Computed values

crystal & symmetry & case & theory & result \\
\hline
PbSeS & P2/m, No. 10 & 1/1 SL & r2SCANh & 50th-percentile optical transition energy 4.408 eV \\
Ag₂SiSSe₂ & Cmc2₁, No. 36 & - & LAK & 50th-percentile optical transition energy 5.619 eV \\
Y2CdAg & Fm-3m & - & LDA (VWN) & near-Fermi-level density of states (DOS, window half-width ≈ 0.4 eV) 1.005 states/eV per atom \\
VWO₄ (vanadium tungsten oxide) & P2₁/m, No. 11 & 4/4 SL & HSE06 hybrid DFT & calculated band gap 0.00 eV \\
CrB-type YGe & - & - & optB88-vdW & enthalpy of formation -0.89 eV atom⁻¹ \\
Hf2Zr2MnFe3 & P4/mmm & 4 + 4 superlattice & MACE-MPA-0 (machine-learned potential) & Voigt–Reuss–Hill shear modulus 71.15 GPa; polycrystalline Young's modulus (Hill) 182.4 GPa; elastic modulus C11 266.9 GPa; elastic modulus C12 77.64 GPa; elastic modulus C13 75.52 GPa; elastic modulus C33 262.4 GPa \\
TiCu2 & P6/mmm & - & PBEsol+SOC & near-Fermi-level density of states (DOS, window half-width ≈ 0.4 eV) 0.721 states/eV per atom \\
Hf2Pd2Ni2ZnGa & P-4m2 & 1 + 1 superlattice & GGA-PBEsol & near-Fermi-level density of states (DOS, window half-width ≈ 0.4 eV) 0.603 states/eV per atom \\